Calculated properties

[rev-vdW-DF2] surface AlH(CH3)2 splitting into AlH(CH3) and CH3, all adsorbed, on Al/Ir-terminated IrAl(110) precovered with 7.8 Cl per nm², slab area 1.02 × 10⁻¹⁴ cm² per cell (remark: this method puts whole depositions too far uphill; an adsorbed state may be short-lived; it may split as it lands; the layer rearranges into a higher form than its reference, and a lower one may exist): ΔEr (each adsorbed species calculated separately) = -0.39 eV
[r²SCAN+rVV10//rev-vdW-DF2] elementary step acac* + N2H4* -> Hacac* + NH2NH* on the Pt(111) surface, Hacac: acetylacetone (enol), acac: acetylacetonate (remark: not checked against measurements): ΔEr (each adsorbed species calculated separately) = -0.45 eV
[RPBE//rev-vdW-DF2] reaction ZrCpCl* → ZrCl* + (Cp)* on Al-terminated D023-ZrAl3(110) (remark: this method puts whole depositions too far uphill): ΔEr (each adsorbed species calculated separately) = 0.94 eV
[RPBE//rev-vdW-DF2] dissociation of SiClI* into SiI* and Cl* on the Si-terminated HfSi(210) surface (lattice parameters b < c < a) (remark: not checked against measurements): ΔEr (each adsorbed species calculated separately) = -0.38 eV
[rev-vdW-DF2] SiH2I2(ads) → SiH2I(ads) + I(ads) over Cp-precovered (1.9 per nm²) Co/Si-terminated CoSi(100), slab area 1.56 × 10⁻¹⁴ cm² per cell (remark: not checked against measurements; it may split as it lands): ΔEr (each adsorbed species calculated separately) = -0.47 eV
[optB88-vdW//rev-vdW-DF2] the reaction Mo(CH3NCH2)* → Mo* + CH3NCH2* on Si-terminated Mo3Si(110) precovered with 17.7 Si per nm², 1.35 nm² cell (remark: this method puts whole depositions too far uphill; the surface itself rearranges; an adsorbed state may be short-lived; the search may have missed a lower arrangement of the layer): ΔEr (each adsorbed species calculated separately) = 0.15 eV
[r²SCAN+rVV10//rev-vdW-DF2] reaction Ni(EtCp)* → Ni* + (EtCp)* on Ni/Si-terminated NiSi(010) (axes b < a < c) (remark: this method puts whole depositions too far uphill): ΔEr (each adsorbed species calculated separately) = -0.34 eV
[optB88-vdW//rev-vdW-DF2] dissociation of adsorbed Al(N(CH3)2)3 into adsorbed Al(N(CH3)2)2 and N(CH3)2 on Al/Ru-terminated RuAl(110) (remark: this method puts whole depositions too far uphill): ΔEr (each adsorbed species calculated separately) = 0.34 eV
[rev-vdW-DF2] the reaction Ru(EtCp)(dmpd)* → Ru(dmpd)* + (EtCp)* on Ru(10-11), dmpd: 2,4-dimethylpentadienyl (remark: this method puts whole depositions too far uphill): ΔEr (each adsorbed species calculated separately) = -3.47 eV
[RPBE//r²SCAN+rVV10] β-Si3N4(0001) bearing 6.0 NH2 groups and 6.0 NH groups per nm², reaction N-AlCl2* + NH3 + NH3 → N-AlCl(NH2)* + NH3·HCl (co-reactant's ligand exchange; following N-H* + AlCl3 → N-AlCl2* + HCl; the grafted Al is bonded to one N and two NH2 of the surface), slab model with a 1.50 nm² lateral cell (remark: not checked against measurements; other bonds change too): pre-desorption reaction energy, from separated reactants to adsorbed products = 0.22 eV
[rev-vdW-DF2//r²SCAN+rVV10] (111) surface of germanium with one H atop every top-layer Ge atom, etch step (*Ge)GeBr3 + H(g) → *Ge• + GeHBr3(g) (H• breaking the last Ge-Ge back bond), periodic surface cell, 1.25 nm² in area (remark: not checked against measurements): energy change of reaction, separated reactants to products after desorption = -0.71 eV, energy of the adsorbed product state with respect to the separated reactants = -1.08 eV, product desorption energy = 0.37 eV
[optB88-vdW//rev-vdW-DF2] the reaction Al(CH3CH(CH2)CH3)2(dmap)* → Al(CH3CH(CH2)CH3)2* + dmap* on Al/Cu-terminated η2-CuAl(001) (axes b < c < a), dmap: 1-dimethylamino-2-propoxide (remark: this method puts whole depositions too far uphill): ΔEr (each adsorbed species calculated separately) = 0.44 eV
[HSE06-D3(BJ)//r²SCAN+rVV10 with a CCSD(T) cluster correction] Si(100)-2×1 saturated with coadsorbed OH and H (one pair per dimer, all OH on one side of the row), reaction O-H* + O-InMe2* → (O)2InMe* + CH4 (later ligand exchange; following O-H* + InMe3 → O-InMe2* + CH4; the grafted In is bonded to one O and one OH of the surface), simulation box cross-sectional area: 1.18 nm2 (remark: not checked against measurements): reaction energy ΔE with the products at infinite separation = 0.04 eV, energy change to the adsorbed products, before desorption = -0.17 eV, desorption energy of the gas-phase product = 0.21 eV
[optB88-vdW//rev-vdW-DF2] elementary step HCOOH* → HCO* + OH* on Ir(211) at an F precoverage of 12.8 nm⁻², slab area 1.09 × 10⁻¹⁴ cm² per cell (remark: not checked against measurements; the layer rearranges into a higher form than its reference, and a lower one may exist): ΔEr (each adsorbed species calculated separately) = 1.05 eV
[rev-vdW-DF2] PH2* → PH* + H* step on a θ-CuAl2(101) slab with mixed Al/Cu termination (remark: not checked against measurements): ΔEr (each adsorbed species calculated separately) = -0.19 eV
[rev-vdW-DF2] surface reaction CH3OH(ads) → CH3(ads) + OH(ads) on CH2CHCH2-covered Rh(211) (2.8 CH2CHCH2 per nm²), slab area 1.07 × 10⁻¹⁴ cm² per cell (remark: not checked against measurements): ΔEr (each adsorbed species calculated separately) = -0.36 eV
[RPBE//rev-vdW-DF2] reaction AlH(CH3)2* → AlH(CH3)* + CH3* on Al/Ni-terminated NiAl(110) precovered with 3.0 (EtCp) per nm², slab area 1.64 × 10⁻¹⁴ cm² per cell (remark: this method puts whole depositions too far uphill; an adsorbed state may be short-lived): ΔEr (each adsorbed species calculated separately) = -0.13 eV
[rev-vdW-DF2//r²SCAN+rVV10] hydroxylated hexagonal La2O3(0001), with 10.0 OH per nm², reaction OH* + AcOH → OAc* + H2O (surface group's replacement), 1.20 nm² cell (remark: not checked against measurements; the product isn't quite the equation's): energy change on going from the separated reactants to the separated products = -0.71 eV, pre-desorption reaction energy, from separated reactants to adsorbed products = -1.12 eV, desorption energy of the gaseous product = 0.41 eV
[RPBE//r²SCAN+rVV10] Mo(110) with 0.9 Cl/nm² on the terrace, etch step *MoOCl + *Cl → MoOCl2(g) (the Mo is an adatom, and takes Cl from the terrace), periodic surface cell, 1.12 nm² in area (remark: not checked against measurements): ΔEr to the lowest-energy adsorbed product found = 0.50 eV
[optB88-vdW//rev-vdW-DF2] the reaction SiH3SiH2SiH2* → SiH3SiH2* + SiH2* on Co/Si-terminated CoSi2(110) (remark: not checked against measurements; a bond is so stretched that an adsorbate may be little more than its pieces): ΔEr (each adsorbed species calculated separately) = -0.42 eV
[rev-vdW-DF2] Cl transfer to the surface (TaCl5* → TaCl4* + Cl*) on the Al-terminated Al3Ta(110) slab with a preadsorbed I layer of 4.3 atoms nm⁻², slab area 1.4 × 10⁻¹⁴ cm² per cell (remark: this method puts whole depositions too far uphill; the layer rearranges into a higher form than its reference, and a lower one may exist; an adsorbed state may be short-lived): ΔEr (each adsorbed species calculated separately) = -0.11 eV
[r²SCAN on r²SCAN+rVV10 geometries] borosilicate glass (BSG) with 4 B atoms per 15 Si atoms (Si30B8O72 cell), reaction B-O + HCl → B-Cl + H-O of one molecule with one B-O bond, for one 1.37 Å B–O bond selected for low product energy, attacked B coordinated by 3 O, leaving O by 2 B, B–O–B angle 130° (remark: the same calculation in r2SCAN+rVV10 missed its lab check on reaction energies; the glass is a bond-switching model): net reaction energy E_rxn (reference: molecule in vacuum and empty glass matrix, negative values favorable) = -0.20 eV
[rev-vdW-DF2] the reaction SiCl3I* → SiCl2I* + Cl* on Mo/Si-terminated tetragonal MoSi2(110) (remark: not checked against measurements): ΔEr (each adsorbed species calculated separately) = -0.63 eV
[RPBE//r²SCAN+rVV10] (100)-oriented MgO with a clean surface, ligand transfer O* + TaF5 → O-TaF4* + F*, which hands F to a top Mg atom (originally bonded to 5 O), periodic surface cell, 1.41 nm² in area (remark: not checked against measurements; a halogen has also taken the site of a surface O): reaction energy from the separated reactants to the product, at the best site found = -2.27 eV
[r²SCAN+rVV10//rev-vdW-DF2] the reaction Al(N(CH3)2)(iPr-amd)* → Al(iPr-amd)* + N(CH3)2* on Al-terminated Ni2Al3(10-11), iPr-amd: N,N'-diisopropylacetamidinate (remark: this method puts whole depositions too far uphill): ΔEr (each adsorbed species calculated separately) = 0.01 eV
[r²SCAN+rVV10//rev-vdW-DF2] WSi2(112) surface reaction SiH3Cl* → SiH2Cl* + H* (tetragonal structure, Si-terminated slab, 14.5 at./nm² of preadsorbed Si), slab area 1.24 × 10⁻¹⁴ cm² per cell (remark: not checked against measurements; the surface itself rearranges; the layer rearranges into a lower form than its reference; an adsorbed state may be short-lived; the search may have missed a lower arrangement of the layer): ΔEr (each adsorbed species calculated separately) = -1.35 eV
[PBE0-D3(BJ) on r²SCAN+rVV10 geometries] amorphous SiBCN with 8% H (modelled as Si28B24N54C8H10), reaction Si-N + CH3OH → Si-OCH3 + H-N of one molecule with one Si-N bond, mean over 3 typical bonds (remark: the same calculation in r2SCAN+rVV10 missed its lab check on reaction energies; the glass is a bond-switching model; this glass's gap and easiest reactions may be those of defects; many such bonds gave no path; at some sites the attacked bond doesn't fully break): net reaction energy E_rxn (reference: molecule in vacuum and empty glass matrix, negative values favorable) = 1.52 eV
[RPBE//rev-vdW-DF2] the reaction SiFI2* → SiFI* + I* on Si-terminated ZrSi2(021) (axes c < a < b) (remark: not checked against measurements): ΔEr (each adsorbed species calculated separately) = -1.02 eV
[optB88-vdW//rev-vdW-DF2] CH2CHCH2* → CH2CHCH* + H* (MnP-type RhSi(011), b < a < c, Si-terminated, precovered with 10.1 Si nm⁻²), slab area 1.58 × 10⁻¹⁴ cm² per cell (remark: not checked against measurements; the surface itself rearranges; an adsorbed state may be short-lived; the search may have missed a lower arrangement of the layer): ΔEr (each adsorbed species calculated separately) = -0.40 eV
[r²SCAN+rVV10//rev-vdW-DF2] Hf(NH3)F2(ads) → Hf(NH2)F2(ads) + H(ads) on HfN(100) with mixed Hf/N termination (remark: this method puts whole depositions too far uphill): ΔEr (each adsorbed species calculated separately) = -1.25 eV
[HSE06-D3(BJ)//r²SCAN+rVV10] ZnF2(110) with a single ZnF2 unit added, ligand transfer F* + Sn(acac)2 → acac* + SnF(acac), which hands acac to the added Zn atom (originally bonded to 5 F), periodic surface cell, 1.65 nm² in area (remark: not checked against measurements): energy change of reaction, separated reactants to products after desorption = -1.17 eV, energy of the adsorbed product state with respect to the separated reactants = -1.55 eV, product desorption energy = 0.38 eV
[HSE06-D3(BJ)//r²SCAN+rVV10 with a CCSD(T) cluster correction] H-passivated diamond(110), reaction Cl(g) + H* → HCl(g) (abstraction by a radical) at a surface C atom, slab model with a 1.07 nm² lateral cell (remark: not checked against measurements): energy change on going from the separated reactants to the separated products = -0.10 eV